First-principles data

formula, case, theory, remark, activation barrier from the adsorbed reactant [eV], energy of the transition state relative to the gas-phase reactant [eV]
CH₃ loss from Al(acac)(CH₃)₂* giving Al(acac)(CH₃)* + CH₃* on Mo(321), acac: acetylacetonate, r2SCAN+rVV10//rev-vdW-DF2, the same calculation in rev-vdW-DF2 missed its lab check, 0.20, -3.92